Relaxed structures from a DFT study of these cases:
- an O vacancy near the interface of amorphous Al2O3 on amorphous In3GaZn2O8
- an O vacancy with added H near the interface of amorphous Al2O3 on amorphous In3GaZn2O8

They can include metastable forms and reference structures, such as a clean host or a free molecule. Learned potentials proposed many of the starting structures, and made any amorphous part.

A periodic cell (Al52Ga10In30O157Zn20, charge +2), relaxed in r2SCAN:
269
Lattice="11 0 0 0 11 0 0 0 26.1985" pbc="T T T"
O 0.313 10.064 0.249
O 7.535 9.498 0.327
In 8.211 3.54 0.447
O 5.41 7.12 0.396
In 2.513 3.744 0.719
Zn 3.594 0.343 0.776
Zn 6.963 0.283 0.863
O 9.164 5.218 1.027
Ga 5.683 5.282 1.063
In 9.402 9.118 1.144
O 5.989 3.23 1.186
In 3.41 7.453 1.16
O 1.283 7.733 1.183
O 3.82 5.222 1.465
In 0.053 6.023 1.456
O 9.152 2.239 1.73
Zn 0.022 2.379 1.683
O 3.26 9.684 1.757
O 3.287 2.033 1.925
Zn 1.325 9.74 1.997
O 0.986 3.972 2.296
O 9.449 7.483 2.441
O 5.855 0.132 2.452
O 0.856 0.774 2.626
O 8.856 10.538 2.616
O 6.488 5.739 2.731
In 5.321 2.133 2.833
Zn 8.428 5.739 2.761
O 3.962 7.283 3.186
Ga 2.35 1.532 3.491
Zn 4.142 5.215 3.468
Ga 10.307 0.074 3.615
Zn 8.874 2.741 3.562
O 0.588 6.511 3.636
In 4.296 9.495 3.578
O 0.237 9.426 3.658
O 7.152 1.993 3.968
O 9.424 4.527 4.043
Ga 10.206 7.723 4.15
O 4.715 3.545 4.245
In 7.275 10.728 4.18
O 3.631 0.434 4.297
Zn 2.332 7.131 4.328
O 6.152 8.968 4.26
In 0.645 4.448 4.355
In 6.421 6.932 4.619
O 10.021 1.528 4.652
O 1.78 2.593 4.876
O 2.662 5.301 4.862
O 8.544 7.15 5.041
O 2.976 8.754 5.208
Zn 1.189 9.473 5.391
O 8.897 10.182 5.567
In 6.34 2.915 5.667
O 6.853 5.025 5.701
O 10.866 8.086 5.921
Zn 4.37 0.547 6.085
O 6.449 0.547 6.07
In 8.961 5.021 6.103
In 3.167 3.86 6.188
O 0.104 4.85 6.35
O 5.157 6.951 6.305
In 9.069 1.056 6.517
Zn 1.173 1.558 6.459
O 4.57 2.398 6.686
O 8.128 2.999 6.837
In 8.911 8.438 6.865
O 1.289 10.652 6.856
Zn 0.416 6.575 7.112
In 3.904 8.324 7.114
Zn 5.842 5.478 7.334
O 10.62 1.896 7.474
O 2.121 2.796 7.692
O 9.363 6.453 7.695
O 4.346 10.366 7.661
O 1.832 7.802 7.838
O 7.175 8.806 7.964
O 4.166 4.712 8.123
In 6.449 10.831 8.099
Ga 0.943 9.493 8.208
O 8.36 0.613 8.518
In 3.939 2.575 8.772
O 10.183 9.176 8.753
In 7.762 2.792 8.944
In 0.343 2.932 9.03
O 6.83 4.855 8.957
O 5.903 1.758 9.079
O 4.392 8.084 9.221
Zn 8.67 5.596 9.288
O 9.484 3.856 9.744
Zn 2.394 7.603 9.784
In 6.579 8.124 9.825
O 1.835 9.675 9.83
In 3.974 10.172 9.89
O 3.219 1.119 10.107
In 4.872 5.207 10.061
O 1.86 3.586 10.284
Ga 10.152 8.068 10.268
O 6.135 10.148 10.299
In 9.187 0.131 10.377
O 10.831 1.336 10.409
O 0.568 6.936 10.395
O 8.514 7.199 10.446
Zn 1.439 0.391 10.707
O 4.542 3.332 10.888
O 7.945 1.784 11.02
O 3.25 6.312 11.033
Zn 5.947 1.903 11.111
O 6.017 6.548 11.154
In 1.445 5.292 11.393
Ga 2.92 2.637 11.63
O 9.853 9.422 11.582
In 9.299 3.119 11.939
O 3.792 9.473 11.941
Zn 7.808 6.456 12.196
In 4.563 7.5 12.335
O 2.011 1.189 12.41
O 10.873 4.396 12.389
O 7.779 4.527 12.448
Zn 5.795 10.36 12.418
O 5.147 1.144 12.683
O 6.378 8.549 12.766
O 2.422 3.983 12.912
O 9.995 1.473 13.257
Ga 10.028 8.714 13.318
O 0.742 8.106 13.62
In 2.517 9.46 13.578
Ga 0.763 1.288 13.734
O 8.77 7.317 13.72
Al 6.999 4.127 13.969
Al 0.598 4.214 13.987
O 3.422 7.544 13.984
O 5.324 3.602 14.097
Ga 5.894 1.65 14.311
Zn 3.645 4.453 14.31
O 6.914 10.901 14.282
O 7.588 2.534 14.403
In 7.211 8.843 14.627
O 1.231 10.754 14.59
O 9.499 9.793 14.746
O 9.995 4.644 14.803
O 1.536 5.448 14.805
In 8.784 0.897 14.907
O 0.944 2.719 14.892
O 7.178 5.6 14.972
Al 0.941 7.082 15.076
Al 8.972 6.07 15.273
O 3.246 9.49 15.618
O 4.075 5.851 15.823
O 10.317 7.246 15.815
Al 3.767 7.737 15.807
O 5.714 7.736 15.785
O 5.368 1.503 16.14
Al 5.815 5.876 16.176
O 3.122 3.597 16.317
Al 9.863 8.915 16.302
Al 1.92 10.468 16.254
Al 10.056 3.937 16.441
O 2.062 7.219 16.405
O 9.859 2.202 16.631
Al 1.577 2.712 16.598
Al 2.403 5.374 16.551
O 8.143 8.531 16.597
O 7.953 0.421 16.867
O 2.116 1.097 16.853
O 8.805 5.065 16.93
Al 4.674 2.946 16.954
O 5.859 4.241 16.995
O 0.711 4.292 17.047
O 0.363 9.696 16.971
Al 6.244 0.39 17.259
O 5.564 9.773 17.3
Al 6.576 8.264 17.396
O 6.572 6.428 17.77
Al 8.709 1.645 17.889
Al 7.417 4.491 17.892
O 4.095 7.728 17.935
O 2.706 10.232 18.159
O 7.623 2.853 18.365
O 2.479 5.385 18.401
Al 4.21 9.401 18.381
O 4.258 2.144 18.471
Al 2.656 1.119 18.705
O 1.543 2.584 18.695
Al 0.981 9.629 18.664
Al 1.038 4.402 18.965
Al 2.943 6.953 19
O 6.197 0.416 19.05
O 9.541 0.864 19.246
O 10.364 3.455 19.241
O 1.566 8.037 19.237
O 6.879 8.44 19.231
O 10.256 9.009 19.324
O 10.806 5.875 19.355
O 0.942 0.207 19.546
Al 0.051 1.849 19.519
O 7.926 5.284 19.538
Al 6.864 6.698 19.509
Al 0.023 7.504 19.906
Al 5.128 1.575 19.962
Al 9.539 4.786 19.956
O 4.551 9.422 20.143
Al 9.48 10.355 20.186
Al 6.333 9.947 20.266
O 3.409 0.915 20.4
O 3.499 6.734 20.686
O 1.704 4.377 20.902
O 5.906 6.21 20.891
O 5.926 2.917 21.004
O 7.961 10.209 20.984
O 0.485 1.889 21.264
O 5.645 0.425 21.401
Al 0.946 0.178 21.451
Al 3.808 10.473 21.454
Al 5.876 4.582 21.62
O 0.127 7.413 21.634
O 2.065 9.835 21.557
O 9.757 4.709 21.674
Al 2.822 5.495 21.702
O 10.383 10.42 21.696
Al 4.913 7.519 21.774
O 6.206 8.749 21.973
Al 1.313 3.117 22.107
Al 6.513 1.713 22.328
O 4.196 4.535 22.362
Al 1.699 8.199 22.468
Al 0.06 5.78 22.599
Al 7.562 9.634 22.619
O 8.154 2.343 22.739
O 3.557 8.37 22.674
O 7.114 4.86 22.91
O 1.831 6.336 22.88
O 2.651 2.367 23.048
Al 8.772 4.138 23.053
O 3.984 10.943 23.275
O 0.941 0.369 23.435
O 0.57 4.063 23.358
Al 10.435 10.052 23.422
O 8.959 8.94 23.462
O 7.041 0.118 23.58
Al 4.017 3.296 23.614
O 5.119 6.7 23.588
O 5.531 2.386 23.708
O 9.725 5.931 23.784
Al 2.582 0.77 23.866
O 0.689 8.807 23.888
Al 8.508 1.516 24.299
Al 6.501 5.853 24.26
Al 4.111 8.004 24.291
Al 9.192 7.439 24.449
Al 5.402 10.875 24.358
O 9.798 0.341 24.601
O 9.312 3.389 24.663
O 7.499 7.175 24.89
O 5.35 9.175 24.863
Al 0.048 3.823 25.019
Al 0.49 0.589 25.413
O 3.936 3.371 25.366
O 2.762 8.005 25.38
O 2.312 0.541 25.548
Al 5.645 2.615 25.635
O 6.427 4.656 25.552
O 7.416 1.823 25.677
Al 0.956 8.406 25.66
O 10.204 7.787 25.833
O 5.159 0.799 25.857
O 0.457 2.313 25.906
Al 6.506 8.281 25.874
O 0.972 4.958 25.997

A periodic cell (Al52Ga10HIn30O157Zn20, charge +3), relaxed in r2SCAN:
270
Lattice="11 0 0 0 11 0 0 0 26.1985" pbc="T T T"
O 7.531 9.512 0.337
O 0.302 10.065 0.262
O 5.385 7.119 0.381
In 8.188 3.547 0.49
Zn 3.601 0.34 0.781
In 2.5 3.737 0.752
Zn 6.992 0.305 0.883
O 9.158 5.223 1.031
Ga 5.665 5.284 1.085
O 5.981 3.223 1.204
In 3.39 7.45 1.174
O 1.267 7.734 1.196
In 9.395 9.121 1.16
O 3.806 5.221 1.48
In 0.048 6.017 1.476
O 9.137 2.226 1.736
Zn 0.009 2.36 1.707
O 3.252 9.682 1.761
O 3.274 2.023 1.932
Zn 1.317 9.749 2.011
O 0.965 3.963 2.309
O 5.85 0.136 2.445
O 9.442 7.483 2.446
O 0.842 0.761 2.647
O 8.846 10.548 2.621
O 6.482 5.749 2.734
Zn 8.421 5.747 2.768
In 5.302 2.127 2.851
O 3.96 7.278 3.191
Ga 2.338 1.519 3.499
Zn 4.131 5.219 3.483
Zn 8.867 2.743 3.57
O 0.578 6.502 3.646
In 4.292 9.493 3.579
Ga 10.284 0.06 3.657
O 0.224 9.417 3.663
O 7.144 1.996 3.971
O 9.415 4.532 4.047
Ga 10.2 7.72 4.154
In 7.263 10.732 4.177
O 3.644 0.442 4.293
O 4.706 3.55 4.259
Zn 2.324 7.127 4.33
O 6.147 8.971 4.263
In 0.632 4.439 4.373
In 6.41 6.936 4.625
O 10.026 1.547 4.662
O 1.776 2.586 4.881
O 2.645 5.299 4.87
O 8.535 7.153 5.043
O 2.975 8.75 5.2
Zn 1.187 9.463 5.385
O 8.918 10.194 5.538
In 6.344 2.916 5.675
O 6.844 5.026 5.707
O 10.862 8.084 5.925
Zn 4.366 0.546 6.087
O 6.457 0.551 6.072
In 8.949 5.039 6.103
In 3.175 3.851 6.174
O 5.148 6.954 6.309
O 0.086 4.832 6.373
In 9.061 1.065 6.514
Zn 1.181 1.538 6.457
O 4.573 2.395 6.693
O 8.144 3.008 6.841
O 1.358 10.636 6.843
In 8.909 8.452 6.855
Zn 0.41 6.571 7.117
In 3.892 8.328 7.11
Zn 5.829 5.479 7.335
O 10.648 1.756 7.535
O 2.111 2.805 7.678
O 9.361 6.473 7.694
O 4.344 10.368 7.662
O 1.824 7.807 7.838
O 7.173 8.815 7.949
O 4.16 4.711 8.13
In 6.436 10.836 8.1
Ga 0.944 9.505 8.199
O 8.338 0.622 8.509
In 3.926 2.583 8.77
O 10.179 9.213 8.753
In 7.747 2.797 8.943
In 0.338 2.945 8.997
O 6.826 4.859 8.959
O 5.887 1.762 9.086
O 4.381 8.088 9.22
Zn 8.667 5.603 9.275
O 9.488 3.864 9.711
Zn 2.395 7.613 9.777
In 6.57 8.12 9.8
O 1.822 9.694 9.83
In 3.961 10.184 9.881
O 3.199 1.131 10.107
In 4.873 5.202 10.065
In 9.198 0.135 10.34
O 1.858 3.584 10.267
Ga 10.149 8.081 10.252
O 6.124 10.139 10.296
O 0.565 6.951 10.377
O 8.513 7.21 10.433
O 10.806 1.395 10.462
Zn 1.411 0.409 10.698
O 4.533 3.334 10.903
O 7.944 1.784 11.011
O 3.247 6.311 11.033
Zn 5.946 1.911 11.111
O 6.02 6.553 11.151
In 1.436 5.297 11.352
Ga 2.904 2.631 11.613
O 9.858 9.433 11.573
In 9.342 3.098 11.887
O 3.793 9.478 11.931
Zn 7.823 6.44 12.166
In 4.558 7.506 12.317
O 2.01 1.18 12.415
O 10.877 4.411 12.364
O 7.813 4.513 12.429
Zn 5.797 10.349 12.394
O 5.164 1.129 12.681
O 6.367 8.549 12.79
O 2.393 3.972 12.91
O 9.995 1.481 13.275
Ga 10.045 8.726 13.3
O 0.76 8.127 13.609
In 2.531 9.487 13.568
Ga 0.763 1.287 13.737
O 8.787 7.317 13.698
Al 7.014 4.117 13.935
Al 0.64 4.216 13.944
O 5.332 3.612 14.045
O 3.427 7.561 13.978
Ga 5.903 1.641 14.301
Zn 3.651 4.444 14.274
O 6.928 10.904 14.311
O 7.58 2.543 14.453
In 7.238 8.85 14.62
O 1.243 10.76 14.6
O 9.5 9.788 14.744
O 10.026 4.653 14.766
O 1.551 5.454 14.8
In 8.787 0.902 14.91
O 0.93 2.727 14.898
O 7.211 5.588 14.96
Al 0.97 7.096 15.056
Al 9.014 6.085 15.207
O 3.27 9.495 15.624
O 4.072 5.855 15.8
O 10.342 7.251 15.792
Al 3.77 7.74 15.784
O 5.737 7.712 15.803
O 5.349 1.472 16.123
Al 5.805 5.87 16.101
O 3.127 3.6 16.295
Al 9.883 8.91 16.293
Al 1.937 10.469 16.254
Al 10.109 3.946 16.39
O 2.079 7.228 16.404
Al 2.408 5.38 16.536
Al 1.594 2.711 16.584
O 8.161 8.523 16.607
O 9.849 2.234 16.656
O 7.952 0.461 16.88
O 2.143 1.101 16.852
Al 4.657 2.917 16.914
O 5.861 4.196 16.852
O 8.872 5.083 16.91
O 0.74 4.297 17.047
O 0.377 9.698 16.97
Al 6.242 0.37 17.236
O 5.587 9.748 17.308
Al 6.596 8.239 17.39
Al 7.416 4.473 17.651
O 6.626 6.316 17.77
Al 8.7 1.678 17.908
O 4.136 7.702 17.968
O 2.717 10.232 18.158
O 7.629 2.933 18.399
O 2.497 5.389 18.399
Al 4.217 9.389 18.374
O 4.279 2.17 18.464
Al 2.679 1.125 18.7
O 1.564 2.582 18.692
Al 0.991 9.638 18.663
O 6.21 0.43 19.031
Al 1.083 4.385 18.952
Al 2.95 6.954 19.014
O 1.578 8.045 19.245
O 6.854 8.371 19.228
O 9.533 0.897 19.263
O 10.403 3.462 19.251
O 10.783 5.922 19.327
O 10.265 9.03 19.323
O 0.945 0.209 19.549
Al 0.072 1.844 19.519
Al 6.751 6.65 19.504
O 7.886 5.109 19.613
H 7.479 4.221 19.829
Al 0.031 7.536 19.918
Al 5.147 1.593 19.955
Al 9.641 4.791 19.981
O 4.553 9.45 20.132
Al 9.482 10.372 20.186
Al 6.326 9.951 20.258
O 3.424 0.94 20.389
O 3.507 6.731 20.704
O 1.685 4.389 20.902
O 5.895 6.151 20.92
O 5.978 2.967 20.996
O 7.955 10.185 20.962
O 0.487 1.895 21.265
O 5.66 0.46 21.381
Al 3.809 10.5 21.442
Al 0.938 0.181 21.469
O 0.123 7.421 21.641
O 2.072 9.847 21.56
O 9.74 4.739 21.688
Al 2.794 5.507 21.718
O 10.371 10.427 21.701
Al 5.811 4.566 21.75
Al 4.905 7.509 21.818
O 6.197 8.743 21.958
Al 1.301 3.123 22.12
Al 6.528 1.71 22.359
O 4.136 4.527 22.408
Al 1.697 8.218 22.491
Al 0.053 5.804 22.633
Al 7.55 9.637 22.613
O 3.547 8.363 22.699
O 8.161 2.372 22.759
O 1.816 6.349 22.9
O 7.106 4.879 22.959
O 2.625 2.359 23.067
Al 8.774 4.183 23.099
O 3.992 10.956 23.259
O 0.932 0.365 23.43
O 0.552 4.076 23.367
Al 10.42 10.064 23.434
O 8.944 8.95 23.465
O 7.012 0.124 23.554
O 5.114 6.695 23.591
O 5.524 2.432 23.698
Al 3.977 3.284 23.659
O 9.692 5.939 23.792
Al 2.574 0.75 23.868
O 0.675 8.815 23.897
Al 8.553 1.583 24.33
Al 6.49 5.871 24.312
Al 4.1 7.995 24.32
Al 5.396 10.868 24.363
Al 9.174 7.455 24.465
O 9.798 0.359 24.612
O 9.32 3.396 24.689
O 7.487 7.194 24.916
O 5.34 9.172 24.868
Al 0.059 3.817 25.044
Al 0.491 0.584 25.435
O 3.923 3.36 25.4
O 2.743 8 25.391
O 2.311 0.513 25.547
Al 5.64 2.617 25.65
O 6.413 4.66 25.581
O 7.413 1.838 25.676
Al 0.942 8.409 25.677
O 5.153 0.807 25.846
O 10.193 7.794 25.838
O 0.468 2.308 25.923
Al 6.492 8.297 25.901
O 0.975 4.96 26.01

A periodic cell (Al52Ga10HIn30O157Zn20, charge +3), relaxed in r2SCAN:
270
Lattice="11 0 0 0 11 0 0 0 26.1985" pbc="T T T"
O 7.543 9.507 0.334
O 0.318 10.073 0.263
O 5.405 7.12 0.39
In 8.213 3.551 0.474
In 2.517 3.744 0.73
Zn 3.612 0.344 0.792
Zn 6.999 0.297 0.887
O 9.178 5.227 1.027
Ga 5.684 5.284 1.077
O 5.996 3.234 1.201
In 3.411 7.451 1.174
O 1.289 7.741 1.2
In 9.406 9.123 1.159
O 3.822 5.223 1.473
In 0.066 6.026 1.474
O 9.156 2.238 1.738
Zn 0.026 2.39 1.701
O 3.267 9.682 1.763
O 3.291 2.035 1.933
Zn 1.333 9.747 2.012
O 0.989 3.983 2.305
O 9.452 7.488 2.449
O 5.859 0.138 2.454
O 0.856 0.777 2.631
O 8.853 10.553 2.616
O 6.498 5.746 2.733
In 5.321 2.135 2.846
Zn 8.435 5.748 2.763
O 3.971 7.276 3.195
Ga 2.352 1.529 3.495
Zn 4.134 5.213 3.476
Ga 10.304 0.081 3.623
Zn 8.875 2.745 3.572
In 4.3 9.493 3.585
O 0.586 6.512 3.651
O 0.232 9.431 3.662
O 7.155 1.996 3.975
O 9.427 4.532 4.046
Ga 10.205 7.727 4.158
In 7.271 10.728 4.181
O 3.636 0.435 4.298
O 4.712 3.548 4.258
Zn 2.333 7.129 4.331
O 6.155 8.966 4.263
In 0.641 4.446 4.369
In 6.415 6.93 4.62
O 10.03 1.538 4.662
O 1.778 2.589 4.879
O 2.653 5.299 4.871
O 8.541 7.148 5.046
O 2.98 8.749 5.206
Zn 1.193 9.47 5.385
O 8.9 10.183 5.557
In 6.346 2.91 5.677
O 6.849 5.021 5.708
O 10.864 8.091 5.93
Zn 4.365 0.54 6.088
O 6.448 0.547 6.073
In 8.955 5.035 6.102
In 3.177 3.849 6.175
O 5.158 6.951 6.312
O 0.092 4.832 6.372
In 9.064 1.056 6.512
Zn 1.182 1.537 6.453
O 4.573 2.39 6.692
O 8.147 3 6.841
In 8.903 8.444 6.86
O 1.356 10.636 6.851
Zn 0.413 6.57 7.111
In 3.897 8.32 7.114
Zn 5.836 5.475 7.337
O 10.648 1.761 7.529
O 2.114 2.801 7.679
O 9.365 6.467 7.699
O 4.344 10.36 7.667
O 1.826 7.799 7.842
O 7.175 8.806 7.971
O 4.164 4.705 8.13
In 6.438 10.826 8.1
Ga 0.945 9.496 8.199
O 8.34 0.612 8.508
In 3.932 2.574 8.766
O 10.18 9.207 8.763
In 7.752 2.786 8.943
In 0.339 2.938 8.997
O 6.83 4.848 8.96
O 5.89 1.755 9.088
O 4.382 8.077 9.23
Zn 8.666 5.594 9.275
O 9.49 3.856 9.719
Zn 2.396 7.599 9.779
In 6.572 8.116 9.824
O 1.824 9.683 9.831
In 3.96 10.174 9.883
O 3.202 1.124 10.106
In 4.876 5.192 10.064
In 9.204 0.12 10.335
O 1.855 3.574 10.272
Ga 10.151 8.065 10.253
O 6.117 10.138 10.302
O 0.57 6.941 10.391
O 8.515 7.195 10.445
O 10.809 1.383 10.456
Zn 1.411 0.397 10.692
O 4.537 3.326 10.909
O 7.948 1.767 11.009
O 3.247 6.298 11.039
Zn 5.951 1.901 11.116
O 6.022 6.532 11.16
In 1.435 5.282 11.361
Ga 2.908 2.611 11.605
O 9.866 9.417 11.577
In 9.342 3.082 11.89
O 3.778 9.462 11.939
Zn 7.827 6.413 12.176
In 4.555 7.495 12.316
O 2.016 1.16 12.409
O 10.874 4.399 12.381
O 7.817 4.492 12.447
Zn 5.795 10.352 12.397
O 5.166 1.131 12.695
O 6.359 8.546 12.767
O 2.404 3.959 12.905
O 10.002 1.464 13.267
Ga 10.034 8.701 13.298
O 0.748 8.093 13.633
In 2.505 9.462 13.56
Ga 0.768 1.273 13.729
O 8.778 7.301 13.714
Al 7.039 4.102 13.968
Al 0.621 4.194 13.963
O 3.414 7.53 13.983
O 5.361 3.586 14.103
Zn 3.696 4.419 14.216
Ga 5.922 1.62 14.319
O 6.936 10.884 14.296
O 7.605 2.518 14.452
In 7.236 8.827 14.601
O 1.235 10.745 14.599
O 9.512 9.774 14.735
O 10.025 4.648 14.801
O 1.562 5.439 14.795
In 8.8 0.875 14.905
O 0.951 2.705 14.888
O 7.192 5.58 14.973
Al 0.929 7.054 15.064
Al 8.979 6.059 15.266
O 3.213 9.437 15.621
Al 3.86 7.74 15.748
O 4.071 5.833 15.807
O 10.33 7.233 15.825
O 5.741 7.715 15.764
O 5.39 1.471 16.148
Al 5.824 5.847 16.17
O 3.135 3.519 16.292
Al 9.862 8.907 16.29
Al 1.918 10.449 16.257
Al 10.07 3.93 16.43
Al 2.426 5.208 16.46
O 2.021 7.155 16.47
Al 1.554 2.661 16.601
O 8.153 8.512 16.586
O 9.906 2.194 16.654
O 7.986 0.4 16.879
O 2.111 1.064 16.875
O 8.817 5.054 16.925
Al 4.696 2.909 16.955
O 5.861 4.227 17.004
O 0.737 4.275 17.023
O 0.359 9.683 16.976
Al 6.271 0.364 17.267
O 5.572 9.752 17.312
Al 6.599 8.258 17.392
O 6.553 6.428 17.774
O 4.049 7.754 17.843
Al 8.731 1.639 17.889
Al 7.431 4.476 17.89
Al 2.479 7.124 18.196
O 2.699 10.208 18.18
O 2.484 5.398 18.348
O 7.64 2.844 18.36
Al 4.217 9.389 18.413
O 4.267 2.135 18.479
Al 2.666 1.115 18.723
O 1.559 2.591 18.692
Al 0.922 9.701 18.684
Al 1.065 4.404 18.969
O 6.211 0.408 19.056
O 10.396 3.489 19.244
O 1.49 8.086 19.208
O 6.894 8.435 19.235
O 9.553 0.895 19.269
O 10.222 9.058 19.349
O 10.823 5.913 19.354
Al 0.061 1.878 19.537
O 7.946 5.289 19.527
Al 6.885 6.696 19.509
O 0.953 0.245 19.565
Al 10.976 7.545 19.938
Al 5.141 1.567 19.973
Al 9.561 4.811 19.957
H 4.003 6.308 19.981
O 4.573 9.415 20.158
Al 9.468 10.403 20.223
Al 6.344 9.947 20.279
O 3.417 0.911 20.41
O 3.55 6.718 20.73
O 1.733 4.37 20.896
O 5.906 6.19 20.882
O 5.94 2.909 21.015
O 7.957 10.236 21.01
O 0.483 1.909 21.281
O 5.647 0.419 21.409
Al 0.956 0.198 21.485
Al 3.818 10.47 21.463
Al 5.894 4.562 21.646
O 2.067 9.835 21.558
O 9.768 4.735 21.676
Al 2.812 5.472 21.747
O 0.11 7.447 21.655
O 10.388 10.444 21.718
Al 4.982 7.512 21.863
O 6.249 8.739 21.991
Al 1.32 3.125 22.123
Al 6.529 1.696 22.35
O 4.206 4.537 22.38
Al 1.697 8.232 22.49
Al 0.05 5.808 22.611
Al 7.579 9.653 22.647
O 8.166 2.357 22.748
O 3.57 8.353 22.677
O 7.127 4.877 22.922
O 1.829 6.367 22.864
O 2.66 2.376 23.06
Al 8.785 4.154 23.061
O 3.988 10.939 23.285
O 0.96 0.381 23.434
O 0.589 4.096 23.363
Al 10.444 10.074 23.447
O 8.973 8.959 23.486
O 7.036 0.129 23.585
Al 4.03 3.293 23.633
O 5.139 6.707 23.605
O 5.543 2.392 23.716
O 9.719 5.944 23.794
Al 2.595 0.779 23.885
O 0.699 8.828 23.906
Al 8.548 1.568 24.322
Al 6.52 5.857 24.288
Al 4.112 8.01 24.316
Al 5.407 10.882 24.374
Al 9.197 7.453 24.47
O 9.819 0.369 24.617
O 9.332 3.398 24.666
O 7.505 7.188 24.907
O 5.354 9.179 24.871
Al 0.065 3.842 25.031
Al 0.503 0.603 25.446
O 3.947 3.375 25.38
O 2.759 8.003 25.388
O 2.322 0.545 25.563
O 6.438 4.657 25.567
O 7.431 1.837 25.686
Al 5.657 2.616 25.651
Al 0.96 8.416 25.682
O 10.214 7.795 25.846
O 5.169 0.807 25.867
O 0.478 2.333 25.919
Al 6.509 8.29 25.892
O 0.99 4.977 26.004
